Within RPBE + harmonic transition-state theory on rescaled r2SCAN geometries and vibrations, He migration by the interstitial mechanism in RuAl [Pm-3m] (remark: not checked against measurements; the barrier differs much at the rougher settings that chose the path; most of the impurity would be trapped at vacancies, so a measured diffusivity would be lower) is found to have a log10 of the diffusivity in m²/s (100 °C) of -11.6, a log10 of the diffusivity in m²/s (400 °C) of -9.3, a log10 of the diffusivity in m²/s (800 °C) of -8.2, an activation energy of diffusion (Arrhenius slope at 400 °C) of 0.39 eV and a log10 of the diffusion prefactor D0 in m²/s (400 °C) of -6.3.
Ar migration by the interstitial mechanism in Rh [Fm-3m] was studied in PBEsol + harmonic transition-state theory on rescaled r2SCAN geometries and vibrations (remark: not checked against measurements; the small cell strains the interstitial, raising its energy; the small cell strains the saddle, raising its energy; most of the impurity would be trapped at vacancies, so a measured diffusivity would be lower), where its log10 of the diffusivity in m²/s (100 °C) equals -15.9, its log10 of the diffusivity in m²/s (400 °C) equals -11.7, its log10 of the diffusivity in m²/s (800 °C) equals -9.7, its activation energy of diffusion (Arrhenius slope at 400 °C) equals 0.70 eV and its log10 of the diffusion prefactor D0 in m²/s (400 °C) equals -6.4.